DFT results

formula; space group; functional; result
Pr3Si2O8Cl; C2/c; r2SCAN; "mean Pr on-site force constant 194 N/m; mean Si on-site force constant 761 N/m; mean O on-site force constant 272 N/m; mean Cl on-site force constant 69 N/m"
CsAsOF4; P21/c; r2SCAN; "mean Cs on-site force constant 32 N/m; mean As on-site force constant 737 N/m; mean O on-site force constant 306 N/m; mean F on-site force constant 164 N/m"
Ti5S8; C2/m, No. 12; r2SCAN; "mean Ti on-site force constant 138 N/m; mean S on-site force constant 144 N/m"
BiCuO3; P21/c; r2SCAN; "mean Bi on-site force constant 189 N/m; mean Cu on-site force constant 416 N/m; mean O on-site force constant 186 N/m"
(C4H8N10)Cl2·2H2O; P-1, No. 2; r²SCAN+rVV10; "mean C on-site force constant 901 N/m; mean H on-site force constant 240 N/m; mean O on-site force constant 546 N/m; mean N on-site force constant 736 N/m; mean Cl on-site force constant 46 N/m"
ScGaO3; P63cm, No. 185; r2SCAN; "mean Sc on-site force constant 232 N/m; mean Ga on-site force constant 320 N/m; mean O on-site force constant 221 N/m"
LiLa(CO3)2; C2/c, No. 15; r2SCAN; "mean Li on-site force constant 89 N/m; mean La on-site force constant 183 N/m; mean C on-site force constant 899 N/m; mean O on-site force constant 394 N/m"
BaSrTe2; R-3m, No. 166; r²SCAN+rVV10; "mean Ba on-site force constant 63 N/m; mean Sr on-site force constant 58 N/m; mean Te on-site force constant 61 N/m"
AgRhS2; P21/m; r2SCAN; "mean Ag on-site force constant 79 N/m; mean Rh on-site force constant 295 N/m; mean S on-site force constant 195 N/m"
Sr2AlVO5; Ima2, No. 46; r²SCAN+U; "mean Sr on-site force constant 134 N/m; mean Al on-site force constant 459 N/m; mean V on-site force constant 286 N/m; mean O on-site force constant 203 N/m"
Mn3Si2Te6; P-31c; r²SCAN+rVV10; "mean Mn on-site force constant 51 N/m; mean Si on-site force constant 203 N/m; mean Te on-site force constant 99 N/m"
CaMn(CO3)2; R-3; r²SCAN+U; "mean Ca on-site force constant 126 N/m; mean Mn on-site force constant 135 N/m; mean C on-site force constant 895 N/m; mean O on-site force constant 390 N/m"
γ-SeO2; -; r²SCAN+rVV10; "mean Se on-site force constant 476 N/m; mean O on-site force constant 242 N/m"
YMgScSe4; Imma, No. 74; r²SCAN+rVV10; "mean Y on-site force constant 136 N/m; mean Mg on-site force constant 84 N/m; mean Sc on-site force constant 112 N/m; mean Se on-site force constant 104 N/m"
NaN3; C2/m, No. 12; r2SCAN; "mean Na on-site force constant 48 N/m; mean N on-site force constant 701 N/m"
Ge2S3; Pnma, No. 62; r²SCAN+rVV10; "mean Ge on-site force constant 136 N/m; mean S on-site force constant 129 N/m"